S4 Si1 Sr2 (space group P21/m); r²SCAN; conduction-band density-of-states effective mass 1.0 mₑ; effective density of states at the conduction band edge at 300 K 2.5e+19 cm⁻³; gap to the next-higher conduction band 0.37 eV; hole mass 1.3 mₑ; hole DOS effective mass 2.2 mₑ; effective density of states in the valence band at 300 K 8.4e+19 cm⁻³
ZnTe (space group Pmmn); r2SCAN+rVV10; Zn 3d PDOS per atom integrated over occupied states 10; Zn 3d-band center vs. VBM (occupied states) -6.99 eV; Te 5s PDOS per atom integrated over occupied states 1.9; Te 5s-band center vs. VBM (occupied states) -11.14 eV; Te 5p PDOS per atom integrated over occupied states 5.0; Te 5p-band center vs. VBM (occupied states) -2.40 eV